First-principles data

Compound; System; Theory; Remark; Bond length S-H [Å]; Bond length S-Ga (to the surface) [Å]; Height above the adsorbate-free surface's top heavy atom [Å]
bare GaAs (110) substrate; "S atom (in SH; bonded to H, and to Ga of the surface) of the adsorbed product of the step H2S → SH* + H* (H2S dissociates at a bond to H), coverage 0.74 per nm²"; r2SCAN+rVV10; the product may have lower forms; 1.35; 2.23; 1.7